Computed values

r2SCAN gives hexagonal Ta2OsAl3 (P63/mmc) a density of 11.44 g/cm³, an energy above competing phases of -3 meV/atom, a cohesive energy of 6.27 eV/atom and a states at Fermi level of 0.55 per eV per atom. r2SCAN+rVV10 gives monoclinic BaZnS2 (C2/c) a density of 4.50 g/cm³, an energy above competing phases of 96 meV/atom and a cohesive energy of 4.15 eV/atom. r2SCAN+rVV10 predicts that cubic Pb31BiTe32 (Pm-3m) has a density of 8.14 g/cm³, an energy above competing phases of 11 meV/atom, a cohesive energy of 3.26 eV/atom and a states at Fermi level of 0.15 per eV per atom. r2SCAN+rVV10 predicts that B2SO6 (I4/m) has a density of 2.48 g/cm³ and a cohesive energy of 5.59 eV/atom. r2SCAN gives columbite-type magnesium metavanadate a density of 4.07 g/cm³, an energy above competing phases of 21 meV/atom and a cohesive energy of 5.78 eV/atom. r2SCAN predicts that tetragonal LiRuAlSi (P4mm) has a density of 5.25 g/cm³, a cohesive energy of 4.49 eV/atom and a states at Fermi level of 0.178 per eV per atom. r2SCAN gives monoclinic LiSiSe2 (P2/m) a density of 3.59 g/cm³, an energy above competing phases of 8 meV/atom and a cohesive energy of 3.69 eV/atom. r2SCAN predicts that trigonal tricalcium tellurate (P-31c) has a density of 3.97 g/cm³, an energy above competing phases of 26 meV/atom and a cohesive energy of 5.15 eV/atom.